r2SCAN meta-GGA gives NaBa3BiO6 (R-3c) a shear modulus G of 40 GPa and a modulus of elasticity of 104 GPa.

r2SCAN meta-GGA gives CaSc17B36 (R-3m) a shear modulus G of 198 GPa and a modulus of elasticity of 442 GPa.

r2SCAN meta-GGA gives BaTe3 (P-421m) a shear modulus G of 17 GPa and a modulus of elasticity of 42 GPa.

r2SCAN meta-GGA predicts that V3Al2C (P4132) has a shear modulus G of 131 GPa and a modulus of elasticity of 323 GPa.

r2SCAN meta-GGA predicts that Zr3Co4Ge4 (Immm) has a shear modulus G of 91 GPa and a modulus of elasticity of 228 GPa.

r2SCAN meta-GGA gives Ra3MoN4 (Pbca) a shear modulus G of 20 GPa and a modulus of elasticity of 51 GPa.

r2SCAN meta-GGA predicts that Cd24Zn7CrO32 (Cm) has a shear modulus G of 20 GPa and a modulus of elasticity of 58 GPa.

r2SCAN meta-GGA gives Pd16CdSi15 (Cm) a shear modulus G of 60 GPa and a modulus of elasticity of 160 GPa.